formula & symmetry & method & result \\
\hline
NaAgF3 & P21/c & DFT (r2SCAN) & mean atoms-in-molecules (AIM) charge on Na 0.91 e; mean atoms-in-molecules (AIM) charge on Ag 1.24 e; mean atoms-in-molecules (AIM) charge on F -0.72 e \\
Cu2F3 & P-1 & r2SCAN+U & mean atoms-in-molecules (AIM) charge on Cu 1.11 e; mean atoms-in-molecules (AIM) charge on F -0.74 e \\
PtSiBi & C2/m & DFT (r2SCAN) & mean atoms-in-molecules (AIM) charge on Pt -1.55 e; mean atoms-in-molecules (AIM) charge on Si 1.12 e; mean atoms-in-molecules (AIM) charge on Bi 0.43 e \\
YAM (yttrium aluminium monoclinic) & - & DFT (r2SCAN) & mean atoms-in-molecules (AIM) charge on Y 2.26 e; mean atoms-in-molecules (AIM) charge on Al 2.55 e; mean atoms-in-molecules (AIM) charge on O -1.57 e \\
Bi3O2Se3 & I4/mmm & r2SCAN+rVV10 & mean atoms-in-molecules (AIM) charge on Bi 1.54 e; mean atoms-in-molecules (AIM) charge on O -1.23 e; mean atoms-in-molecules (AIM) charge on Se -0.72 e \\
CsPdRu2O8 & C2/m & DFT (r2SCAN) & mean atoms-in-molecules (AIM) charge on Cs 0.92 e; mean atoms-in-molecules (AIM) charge on Pd 1.30 e; mean atoms-in-molecules (AIM) charge on Ru 2.12 e; mean atoms-in-molecules (AIM) charge on O -0.81 e \\
La8NiAl2 & C2/m & DFT (r2SCAN) & mean atoms-in-molecules (AIM) charge on La 0.62 e; mean atoms-in-molecules (AIM) charge on Ni -1.73 e; mean atoms-in-molecules (AIM) charge on Al -1.63 e \\
Ba2Zn3Ga5 & Ibam & DFT (r2SCAN) & mean atoms-in-molecules (AIM) charge on Ba 1.20 e; mean atoms-in-molecules (AIM) charge on Zn -0.22 e; mean atoms-in-molecules (AIM) charge on Ga -0.35 e \\
Rb2PuF6 & P-3m1 & r2SCAN+U & mean atoms-in-molecules (AIM) charge on Rb 0.92 e; mean atoms-in-molecules (AIM) charge on Pu 2.70 e; mean atoms-in-molecules (AIM) charge on F -0.76 e \\
SrAgIn3 & I4mm & DFT (r2SCAN) & mean atoms-in-molecules (AIM) charge on Sr 1.41 e; mean atoms-in-molecules (AIM) charge on Ag -0.75 e; mean atoms-in-molecules (AIM) charge on In -0.22 e \\
Y3Rh & Pnma & DFT (r2SCAN) & mean atoms-in-molecules (AIM) charge on Y 0.97 e; mean atoms-in-molecules (AIM) charge on Rh -2.90 e \\
C10H8Cl2N2S2Si & P-1 & r2SCAN+rVV10 & mean atoms-in-molecules (AIM) charge on N -1.52 e; mean atoms-in-molecules (AIM) charge on H 0.11 e; mean atoms-in-molecules (AIM) charge on Si 2.90 e; mean atoms-in-molecules (AIM) charge on C 0.16 e; mean atoms-in-molecules (AIM) charge on S -0.37 e; mean atoms-in-molecules (AIM) charge on Cl -0.77 e \\